Relaxed structures from a DFT study of N on O's site near the interface of amorphous HfO2 on amorphous In3GaZn2O8

They can include metastable forms and reference structures, such as a clean host or a free molecule. Learned potentials proposed many of the starting structures, and made any amorphous part.

A periodic cell (Ga10Hf40In30NO159Zn20, charge +3, net moment 2 μB), relaxed in r2SCAN:
260
Lattice="11 0 0 0 11 0 0 0 26.6804" pbc="T T T"
In 1.731 9.273 0.243
O 4.362 5.769 0.33
O 5.076 0.034 0.513
Ga 0.851 4.099 0.728
O 3.478 8.291 0.734
In 9.643 1.845 0.923
O 10.522 5.41 0.895
Zn 5.065 1.898 1.076
O 0.418 7.804 1.126
O 7.007 5.327 1.418
Zn 6.92 7.415 1.411
O 7.427 9.67 1.476
O 8.868 7.359 1.606
In 9.633 9.407 1.769
O 0.613 2.625 1.905
O 0.723 10.231 1.895
In 1.914 0.966 1.974
O 1.956 5.077 1.959
In 4.87 9.541 1.958
In 3.656 6.542 2.099
Zn 7.227 0.445 2.235
In 8.892 5.261 2.302
O 9.256 0.42 2.445
O 3.594 2.169 2.445
Zn 5.907 4.149 2.429
Ga 0.737 6.464 2.396
O 6.437 2.306 2.473
O 9.171 3.205 2.732
O 5.392 7.642 2.747
O 3.149 10.437 2.97
Zn 3.027 3.828 3.249
O 2.111 7.331 3.334
O 4.596 5.055 3.468
O 5.799 10.739 3.541
O 10.517 5.9 3.651
In 1.552 9.257 3.676
Zn 4.261 0.891 3.87
Zn 7.757 2.469 3.898
In 0.023 3.383 3.934
O 10.293 9.104 3.887
O 7.901 5.632 4.21
O 0.755 1.269 4.254
In 9.984 0.154 4.452
In 5.776 6.619 4.611
In 9.244 7.386 4.587
O 1.859 3.974 4.756
O 8.034 0.708 4.86
O 7.305 8.106 4.879
In 6.658 9.956 5.286
O 3.624 1.331 5.597
O 7.026 3.121 5.624
O 9.767 3.613 5.587
O 3.856 7.001 5.681
Ga 8.059 4.669 5.81
O 1.859 9.447 5.768
In 2.631 5.336 6.106
In 1.632 0.958 6.176
O 6.317 5.559 6.313
O 10.637 0.047 6.498
O 9.923 7.833 6.514
Ga 3.359 8.555 6.524
O 4.831 9.714 6.453
In 7.713 1.453 6.803
Zn 5.469 3.611 6.821
Zn 0.238 9.172 6.908
Ga 4.418 0.441 7.039
O 7.534 10.386 7.169
O 3.786 4.274 7.438
O 1.029 5.53 7.399
O 5.719 1.639 7.522
In 10.69 3.925 7.473
O 8.807 5.185 7.486
O 2.823 0.234 7.93
O 0.89 2.182 7.894
Ga 9.182 6.951 7.896
O 9.068 2.288 8.098
Zn 6.19 6.191 8.074
O 2.785 8.1 8.239
In 10.364 0.635 8.557
O 6.236 4.22 8.704
O 7.579 7.475 8.729
O 0.416 9.786 8.836
Zn 1.474 6.697 8.905
In 7.053 9.548 8.991
Zn 2.354 1.858 9.146
O 10.447 7.072 9.257
In 8.07 3.741 9.398
Zn 5.747 1.582 9.545
In 4.227 4.517 9.493
In 2.518 9.743 9.527
O 10.109 4.379 9.639
O 5.357 10.662 9.602
O 8.983 10.176 9.717
O 4.065 2.483 9.838
O 5.241 6.477 9.8
O 2.596 5.697 10.268
Ga 10.473 8.865 10.255
O 7.386 2.071 10.444
O 2.33 0.491 10.629
O 10.455 1.241 10.634
Ga 9.888 6.032 10.785
O 1.27 8.145 10.763
In 6.998 6.991 10.989
In 3.757 7.209 11.148
O 6.665 9.007 11.121
In 8.506 0.568 11.248
O 1.759 2.999 11.191
In 10.774 3.207 11.175
O 8.13 5.188 11.191
O 9.167 7.721 11.298
O 3.645 9.213 11.371
Ga 5.248 10.166 11.489
Zn 0.882 0.374 11.853
In 3.561 1.921 11.861
O 4.074 4.064 12.099
O 10.906 5.242 12.126
O 10.726 9.825 12.12
In 2.091 4.794 12.21
O 5.358 0.904 12.271
O 5.411 6.734 12.523
N 9.312 2.37 12.784
In 1.242 8.37 12.832
Zn 8.139 4.305 12.958
O 7.899 10.682 12.978
In 9.042 8.855 13.097
Ga 5.06 5.061 13.239
O 2.576 6.634 13.172
O 10.204 1.693 13.338
O 2.262 0.933 13.368
O 5.145 9.856 13.655
O 6.472 4.047 13.766
O 10.626 7.5 13.844
O 1.126 3.86 13.957
O 7.7 7.638 14.012
Zn 5.856 8.066 13.968
Hf 6.311 0.426 14.229
Zn 3.311 10.399 14.267
Hf 10.974 5.613 14.423
O 9.241 4.577 14.473
O 2.248 8.763 14.639
Hf 1.147 2.016 14.807
O 4.335 5.292 14.947
O 5.141 1.954 15.073
Hf 3.157 6.997 15.325
O 0.593 10.897 15.333
O 8.017 0.422 15.427
Zn 9.847 0.4 15.594
Zn 8.276 6.75 15.58
O 4.903 7.979 15.665
O 10.441 2.335 15.799
Hf 5.802 3.911 15.773
O 1.495 5.922 15.82
O 2.439 2.429 16.198
O 3.107 10.776 16.207
O 5.805 10.799 16.192
O 9.998 5.989 16.268
O 7.454 2.812 16.384
O 6.945 5.466 16.372
Hf 9.236 3.871 16.486
Hf 1.46 9.687 16.743
Hf 4.329 1.228 16.861
O 7.64 7.998 17.015
O 2.509 7.868 17.237
Hf 5.8 8.963 17.199
O 4.644 3.426 17.33
Hf 7.701 0.968 17.37
O 10.81 8.326 17.369
O 0.13 4.14 17.585
O 9.498 10.737 17.572
Hf 0.641 6.441 17.68
Hf 2.012 3.359 17.933
O 8.62 4.679 18.215
O 5.902 1.302 18.336
O 9.194 2.101 18.268
Hf 7.064 6.059 18.347
Hf 9.038 8.836 18.326
O 5.323 7.426 18.433
O 4.476 9.936 18.506
O 7.236 10.077 18.518
O 1.303 10.696 18.459
O 3.337 1.905 18.663
O 2.188 5.213 18.706
O 0.873 2.165 19.106
Hf 10.475 0.602 19.247
O 5.967 4.852 19.325
Hf 3.636 8.179 19.431
Hf 5.225 3.042 19.467
Hf 10.05 3.71 19.46
O 10.682 5.902 19.491
O 8.359 7.23 19.463
O 1.508 7.75 19.717
O 10.011 9.553 19.956
Hf 2.502 0.704 20.107
Hf 5.886 10.724 20.056
O 6.823 2.48 20.494
O 4.512 1.068 20.725
O 9.824 1.972 20.709
O 8.707 4.539 20.724
Hf 1.533 5.811 20.656
O 3.629 6.586 20.662
O 2.715 9.741 20.743
O 5.067 9.05 20.902
O 0.632 0.213 20.995
O 0.491 4.022 21.027
O 4.275 3.722 21.143
Hf 9.293 6.382 21.152
Hf 0.703 9.101 21.194
O 7.32 10.687 21.387
O 2.294 1.954 21.717
O 0.108 7.014 21.858
Hf 7.493 3.508 22.002
Hf 0.313 2.166 22.104
O 8.024 7.643 22.078
Hf 4.403 5.52 22.245
O 6.417 5.226 22.383
O 2.256 5.661 22.543
Hf 3.895 9.161 22.619
Hf 4.152 2.175 22.663
Hf 8.202 9.556 22.669
O 1.954 8.591 22.818
O 10.22 9.426 22.772
O 4.208 0.056 23.112
O 8.871 5.398 23.077
O 6.195 2.382 23.247
O 8.913 2.637 23.269
O 4.796 7.398 23.277
O 4.038 4.072 23.631
O 0.61 0.694 23.714
O 0.453 3.277 23.814
Hf 7.271 6.611 23.808
Hf 1.361 6.889 23.843
O 8.625 10.943 24.248
O 7.282 8.667 24.265
Hf 9.736 4.225 24.541
O 3.22 1.85 24.553
Hf 7.532 1.723 24.678
Hf 10.515 10.267 24.68
O 6.143 0.206 24.917
O 10.938 5.928 24.9
O 3.735 9.223 24.861
O 5.763 5.816 24.989
O 2.809 6.327 25.062
O 0.588 8.518 25.233
Hf 4.139 0.143 25.264
Hf 1.191 1.909 25.267
O 8.06 3.526 25.49
O 8.413 6.284 25.497
Hf 3.873 4.338 25.605
Hf 4.498 7.405 25.597
Hf 7.292 9.911 26.076
O 10.859 0.575 26.191
O 10.618 3.139 26.191
O 9.298 9.165 26.213
O 5.306 3.167 26.349
O 2.19 3.516 26.283
Zn 6.773 4.706 26.295
Hf 10.043 7.13 26.35
O 2.4 0.337 26.512
O 7.936 0.976 26.637
O 6.048 8.315 26.556

A periodic cell (Ga10Hf40In30NO159Zn20, charge +4, net moment 1 μB), relaxed in r2SCAN:
260
Lattice="11 0 0 0 11 0 0 0 26.6804" pbc="T T T"
O 4.387 5.754 0.331
In 1.751 9.264 0.26
O 5.1 0.018 0.511
Ga 0.87 4.089 0.733
O 3.506 8.281 0.735
In 9.67 1.836 0.93
O 10.544 5.403 0.9
Zn 5.087 1.888 1.061
O 0.441 7.794 1.131
O 7.029 5.32 1.422
Zn 6.947 7.413 1.416
O 7.456 9.661 1.475
O 8.895 7.357 1.615
In 9.666 9.406 1.78
O 0.625 2.619 1.91
O 0.755 10.217 1.922
In 1.929 0.96 1.979
O 1.979 5.065 1.97
In 4.887 9.533 1.966
In 3.684 6.53 2.101
Zn 7.253 0.435 2.224
In 8.917 5.263 2.307
O 3.611 2.169 2.422
Zn 5.927 4.139 2.429
Ga 0.769 6.462 2.406
O 9.282 0.417 2.458
O 6.45 2.293 2.47
O 9.19 3.208 2.754
O 5.42 7.635 2.76
O 3.174 10.432 2.986
Zn 3.044 3.815 3.256
O 2.149 7.326 3.342
O 4.617 5.045 3.476
O 5.828 10.734 3.541
O 10.557 5.887 3.665
In 1.598 9.249 3.73
Zn 4.296 0.901 3.842
Zn 7.776 2.437 3.888
O 10.33 9.107 3.905
In 0.025 3.412 3.955
O 7.954 5.644 4.219
O 0.763 1.292 4.269
In 10.022 0.151 4.482
In 5.807 6.604 4.614
In 9.28 7.392 4.606
O 1.886 3.923 4.786
O 8.071 0.694 4.875
O 7.325 8.091 4.946
In 6.685 9.96 5.289
O 3.636 1.395 5.545
O 7.09 3.098 5.615
O 9.811 3.607 5.656
Ga 8.125 4.654 5.806
O 3.905 6.963 5.766
O 1.903 9.352 5.834
In 2.654 5.297 6.126
In 1.626 1.17 6.2
O 6.346 5.485 6.277
O 9.971 7.911 6.516
O 4.843 9.747 6.465
O 10.684 0.125 6.562
Ga 3.42 8.53 6.579
In 7.787 1.469 6.819
Zn 5.521 3.578 6.775
Zn 0.268 9.264 6.935
Ga 4.415 0.496 6.97
O 7.577 10.406 7.162
O 3.822 4.182 7.409
O 1.055 5.53 7.423
O 5.761 1.62 7.512
O 8.837 5.263 7.479
In 10.635 3.978 7.604
O 2.825 0.407 7.89
Ga 9.204 7.028 7.873
O 0.849 2.254 7.96
Zn 6.365 6.147 8.01
O 9.068 2.288 8.201
O 2.937 8.145 8.393
In 10.394 0.683 8.679
O 6.346 4.186 8.714
O 7.602 7.559 8.694
Zn 1.442 6.731 8.886
O 0.498 9.83 8.919
In 7.044 9.624 8.958
Zn 2.296 2.072 9.229
O 10.451 7.069 9.248
In 4.344 4.495 9.421
In 2.642 9.967 9.44
Zn 5.709 1.503 9.519
In 8.06 3.62 9.634
O 5.312 6.496 9.638
O 5.211 10.592 9.573
O 9.037 10.2 9.712
O 10.068 4.284 9.837
O 4.106 2.497 9.871
O 2.702 5.687 10.129
Ga 10.547 8.839 10.284
O 7.348 1.869 10.487
O 2.287 0.591 10.627
In 3.741 7.403 10.635
Ga 9.86 6.014 10.759
O 1.307 7.958 10.79
In 6.962 7.087 10.88
O 10.357 1.295 11.004
O 1.721 3.082 11.032
O 6.684 9.107 11.087
O 8.056 5.334 11.195
O 9.184 7.747 11.276
In 8.474 0.4 11.352
O 3.57 9.269 11.381
Ga 5.2 10.174 11.519
In 10.766 3.233 11.611
Zn 0.899 0.308 11.886
In 3.534 1.957 11.877
In 2.109 4.885 11.998
O 4.016 4.044 12.146
O 10.934 5.367 12.139
O 10.788 9.738 12.113
O 5.325 0.894 12.308
O 5.193 6.794 12.38
In 1.26 8.278 12.838
N 8.945 3.142 13.014
In 9.075 8.711 13.136
O 7.972 10.508 13.12
Ga 4.953 5.141 13.216
Zn 7.931 5.309 13.189
O 2.264 0.871 13.346
O 8.455 2.169 13.48
O 2.139 6.37 13.484
O 5.19 9.791 13.591
O 0.967 3.589 13.738
O 6.453 4.284 13.768
O 7.667 7.266 13.845
Zn 5.804 7.962 13.896
O 10.601 7.494 13.951
Hf 6.301 0.394 14.253
O 9.313 4.44 14.319
Zn 3.372 10.319 14.258
Hf 0.151 5.571 14.365
O 2.297 8.714 14.608
Hf 1.198 1.872 14.837
O 4.291 5.293 14.962
O 5.187 1.982 15.05
O 0.498 10.797 15.258
Hf 3.116 6.937 15.384
Zn 9.762 0.326 15.546
O 7.923 0.302 15.552
O 10.39 2.24 15.62
Zn 8.31 6.767 15.639
O 4.903 7.933 15.625
Hf 5.814 3.935 15.739
O 1.522 5.75 15.932
O 10 5.88 16.133
O 5.604 10.727 16.083
O 2.962 10.889 16.129
O 2.446 2.517 16.162
O 7.478 2.813 16.359
O 6.941 5.484 16.372
Hf 9.282 3.818 16.464
Hf 1.419 9.665 16.72
Hf 4.306 1.254 16.811
O 7.665 8.054 16.932
O 2.458 7.853 17.212
Hf 5.785 8.947 17.155
O 4.651 3.439 17.312
O 10.77 8.279 17.342
Hf 7.727 1.014 17.427
O 0.128 4.085 17.568
O 9.515 10.746 17.595
Hf 0.627 6.414 17.698
Hf 2.032 3.378 17.93
O 9.254 2.13 18.219
O 8.643 4.678 18.166
O 5.884 1.284 18.278
Hf 9.026 8.849 18.328
Hf 7.06 6.03 18.353
O 5.327 7.407 18.396
O 1.298 10.674 18.428
O 4.456 9.905 18.468
O 7.215 10.079 18.477
O 3.342 1.895 18.627
O 2.178 5.216 18.719
O 0.906 2.152 19.102
Hf 10.504 0.596 19.244
O 5.983 4.826 19.336
O 8.352 7.228 19.435
Hf 3.646 8.165 19.439
Hf 5.227 3.015 19.451
Hf 10.057 3.713 19.46
O 10.679 5.883 19.481
O 1.515 7.736 19.707
O 10.025 9.54 19.948
Hf 5.878 10.693 20.034
Hf 2.512 0.701 20.092
O 6.85 2.44 20.437
O 4.52 1.056 20.694
O 9.83 1.969 20.688
O 8.691 4.544 20.695
Hf 1.539 5.807 20.675
O 3.639 6.563 20.657
O 2.719 9.734 20.729
O 5.063 9.024 20.877
O 0.643 0.203 20.985
O 0.494 4.016 21.024
O 4.302 3.7 21.137
Hf 9.291 6.38 21.154
Hf 0.711 9.091 21.194
O 7.316 10.651 21.355
O 2.304 1.944 21.705
O 0.116 7.006 21.844
Hf 7.497 3.475 21.969
Hf 0.32 2.155 22.103
O 8.023 7.641 22.064
Hf 4.424 5.504 22.246
O 6.438 5.201 22.38
O 2.272 5.653 22.55
Hf 3.905 9.145 22.621
Hf 4.162 2.159 22.661
Hf 8.211 9.552 22.666
O 1.967 8.579 22.812
O 10.229 9.415 22.767
O 4.224 0.043 23.099
O 8.903 5.406 23.06
O 6.211 2.355 23.215
O 8.924 2.636 23.243
O 4.816 7.384 23.262
O 4.055 4.056 23.628
O 0.618 0.687 23.708
O 0.467 3.267 23.807
Hf 7.291 6.599 23.805
Hf 1.383 6.881 23.86
O 8.642 10.94 24.24
O 7.301 8.657 24.261
O 3.233 1.833 24.547
Hf 9.751 4.221 24.532
Hf 7.545 1.717 24.671
Hf 10.53 10.255 24.682
O 3.761 9.207 24.849
O 6.16 0.2 24.915
O 10.959 5.917 24.904
O 5.782 5.808 24.986
O 2.833 6.318 25.066
O 0.611 8.51 25.237
Hf 4.156 0.129 25.263
Hf 1.205 1.899 25.265
O 8.07 3.524 25.467
O 8.436 6.27 25.491
Hf 3.892 4.327 25.605
Hf 4.524 7.395 25.602
Hf 7.313 9.904 26.078
O 10.882 0.561 26.192
O 10.63 3.131 26.186
O 9.318 9.156 26.211
O 5.33 3.154 26.332
O 2.205 3.507 26.28
Zn 6.795 4.701 26.297
Hf 10.063 7.121 26.355
O 2.421 0.322 26.514
O 7.96 0.974 26.633
O 6.075 8.303 26.557

A periodic cell (Ga10Hf40In30NO159Zn20, charge +2, net moment 1 μB), relaxed in r2SCAN:
260
Lattice="11 0 0 0 11 0 0 0 26.6804" pbc="T T T"
In 1.733 9.275 0.243
O 4.364 5.771 0.325
O 5.077 0.032 0.512
Ga 0.854 4.1 0.728
O 3.481 8.293 0.731
In 9.643 1.846 0.925
O 10.526 5.413 0.895
Zn 5.074 1.894 1.081
O 0.417 7.809 1.125
O 7.013 5.324 1.419
Zn 6.92 7.413 1.409
O 7.426 9.676 1.478
O 8.868 7.362 1.603
In 9.635 9.409 1.77
O 0.618 2.627 1.906
O 0.727 10.234 1.896
In 1.918 0.969 1.978
O 1.961 5.08 1.956
In 4.874 9.542 1.962
In 3.661 6.543 2.097
Zn 7.231 0.437 2.27
In 8.898 5.265 2.307
O 9.259 0.422 2.45
Zn 5.917 4.146 2.435
Ga 0.742 6.468 2.394
O 3.602 2.167 2.454
O 6.449 2.304 2.475
O 9.178 3.208 2.737
O 5.395 7.641 2.745
O 3.152 10.437 2.97
Zn 3.036 3.83 3.254
O 2.116 7.339 3.325
O 4.604 5.058 3.465
O 10.521 5.912 3.648
O 5.797 10.734 3.556
In 1.554 9.261 3.683
Zn 4.255 0.882 3.891
Zn 7.765 2.477 3.909
In 0.031 3.386 3.946
O 10.293 9.108 3.885
O 7.908 5.635 4.215
O 0.759 1.273 4.259
In 9.986 0.157 4.462
In 5.777 6.624 4.619
In 9.243 7.39 4.592
O 1.868 3.991 4.755
O 8.033 0.71 4.868
O 7.303 8.118 4.866
In 6.655 9.959 5.316
O 3.619 1.326 5.614
O 7.035 3.127 5.627
O 9.782 3.633 5.597
O 3.857 7.01 5.681
Ga 8.073 4.674 5.822
O 1.857 9.444 5.77
In 2.633 5.343 6.126
In 1.627 0.97 6.197
O 6.331 5.569 6.318
O 10.633 0.05 6.498
O 9.921 7.836 6.512
Ga 3.358 8.56 6.537
O 4.823 9.726 6.462
In 7.706 1.455 6.817
Zn 5.482 3.615 6.835
Zn 0.238 9.173 6.915
Ga 4.404 0.445 7.076
O 7.538 10.388 7.193
O 3.802 4.289 7.444
O 1.031 5.547 7.41
O 5.715 1.643 7.526
In 10.694 3.936 7.508
O 8.816 5.193 7.497
O 0.892 2.193 7.878
Ga 9.185 6.961 7.905
O 2.805 0.241 7.953
O 9.068 2.302 8.089
Zn 6.217 6.182 8.09
O 2.785 8.114 8.248
In 10.346 0.639 8.562
O 6.259 4.208 8.703
O 7.587 7.483 8.73
O 0.39 9.781 8.826
Zn 1.469 6.717 8.926
In 7.067 9.554 9.035
Zn 2.298 1.878 9.201
O 10.441 7.079 9.265
In 8.094 3.742 9.429
In 4.245 4.507 9.505
In 2.482 9.752 9.546
Zn 5.753 1.586 9.564
O 5.356 10.669 9.602
O 10.144 4.37 9.671
O 4.059 2.474 9.836
O 5.274 6.449 9.815
O 8.968 10.192 9.775
O 2.627 5.725 10.257
Ga 10.449 8.88 10.267
O 7.392 2.07 10.446
O 10.497 1.24 10.579
O 2.303 0.492 10.666
Ga 9.895 6.023 10.792
O 1.253 8.158 10.752
In 7.024 6.955 11.024
In 3.802 7.222 11.143
O 6.609 8.961 11.117
O 1.751 3.028 11.152
O 8.152 5.147 11.223
In 8.566 0.64 11.33
In 10.748 3.213 11.289
O 9.148 7.709 11.307
O 3.628 9.218 11.366
Ga 5.235 10.168 11.484
Zn 0.833 0.417 11.896
In 3.546 1.926 11.863
O 4.078 4.068 12.088
O 10.97 5.364 12.141
O 10.717 9.815 12.125
In 2.099 4.824 12.177
O 5.348 0.905 12.27
O 5.421 6.72 12.532
N 9.397 2.337 12.715
In 1.238 8.363 12.824
Zn 8.172 4.058 12.959
O 7.866 10.643 12.98
In 9.039 8.847 13.104
Ga 5.072 5.048 13.24
O 2.603 6.657 13.171
O 2.299 0.946 13.393
O 10.305 1.534 13.353
O 5.112 9.844 13.642
O 6.472 4.018 13.762
O 1.128 3.878 13.918
O 10.624 7.535 13.884
O 7.685 7.651 14.023
Zn 5.844 8.066 13.963
Hf 6.285 0.405 14.215
Zn 3.293 10.403 14.278
Hf 10.964 5.622 14.394
O 9.227 4.601 14.456
O 2.221 8.772 14.649
Hf 1.138 2.043 14.772
O 4.342 5.285 14.947
O 5.136 1.944 15.074
Zn 9.781 0.536 15.199
Hf 3.147 6.997 15.317
O 0.536 10.93 15.345
O 7.983 0.377 15.431
Zn 8.271 6.738 15.564
O 4.894 7.969 15.662
O 10.431 2.384 15.773
Hf 5.809 3.895 15.763
O 1.488 5.915 15.805
O 2.432 2.448 16.19
O 3.07 10.785 16.22
O 5.764 10.769 16.17
O 9.993 5.989 16.265
O 7.472 2.798 16.365
O 6.956 5.446 16.37
Hf 9.232 3.888 16.473
Hf 1.401 9.708 16.713
Hf 4.326 1.216 16.853
O 7.633 7.975 17.022
O 2.486 7.865 17.235
Hf 5.797 8.953 17.192
O 4.661 3.414 17.331
Hf 7.743 0.952 17.361
O 10.797 8.318 17.368
O 0.127 4.144 17.59
O 9.486 10.726 17.611
Hf 0.639 6.44 17.661
Hf 2.007 3.354 17.923
O 8.615 4.676 18.223
O 5.92 1.291 18.324
O 9.205 2.105 18.267
Hf 7.062 6.054 18.341
Hf 9.033 8.838 18.321
O 5.303 7.414 18.423
O 4.469 9.932 18.503
O 7.219 10.059 18.508
O 1.294 10.689 18.463
O 3.339 1.903 18.657
O 2.187 5.212 18.702
O 0.875 2.16 19.106
Hf 10.474 0.592 19.233
O 5.966 4.847 19.33
Hf 3.618 8.177 19.405
Hf 5.23 3.031 19.451
Hf 10.049 3.705 19.452
O 10.681 5.904 19.492
O 8.344 7.222 19.47
O 1.501 7.749 19.72
O 10.008 9.527 19.97
Hf 5.886 10.719 20.04
Hf 2.498 0.698 20.093
O 6.826 2.474 20.491
Hf 1.53 5.808 20.645
O 4.513 1.065 20.716
O 9.824 1.968 20.708
O 8.716 4.535 20.734
O 3.625 6.59 20.656
O 2.714 9.737 20.739
O 5.067 9.048 20.894
O 0.631 0.208 20.994
O 0.496 4.017 21.024
O 4.279 3.716 21.136
Hf 9.292 6.383 21.14
Hf 0.701 9.099 21.188
O 7.32 10.681 21.377
O 2.296 1.948 21.71
O 0.107 7.009 21.863
Hf 7.49 3.506 21.994
Hf 0.315 2.163 22.091
O 8.026 7.643 22.081
Hf 4.402 5.516 22.227
O 6.417 5.226 22.379
O 2.258 5.658 22.537
Hf 3.899 9.157 22.603
Hf 4.153 2.171 22.651
Hf 8.204 9.556 22.663
O 1.958 8.588 22.818
O 10.222 9.424 22.778
O 4.209 0.053 23.107
O 8.87 5.401 23.081
O 6.194 2.38 23.246
O 8.909 2.637 23.268
O 4.798 7.395 23.273
O 4.04 4.072 23.624
O 0.612 0.692 23.714
O 0.449 3.273 23.81
Hf 7.272 6.612 23.803
Hf 1.361 6.887 23.832
O 8.625 10.945 24.244
O 7.282 8.671 24.263
O 3.22 1.849 24.547
Hf 9.736 4.225 24.535
Hf 7.533 1.726 24.674
Hf 10.514 10.267 24.679
O 6.143 0.209 24.917
O 10.939 5.928 24.899
O 3.738 9.223 24.858
O 5.765 5.815 24.989
O 2.811 6.327 25.057
O 0.588 8.519 25.233
Hf 4.139 0.143 25.259
Hf 1.19 1.91 25.263
O 8.06 3.529 25.489
O 8.411 6.292 25.499
Hf 3.876 4.34 25.597
Hf 4.499 7.406 25.59
Hf 7.292 9.915 26.076
O 10.861 0.577 26.191
O 10.618 3.141 26.192
O 9.298 9.168 26.214
O 2.191 3.52 26.277
Zn 6.773 4.707 26.295
Hf 10.044 7.131 26.347
O 5.303 3.168 26.353
O 2.403 0.339 26.512
O 7.942 0.978 26.631
O 6.05 8.315 26.555
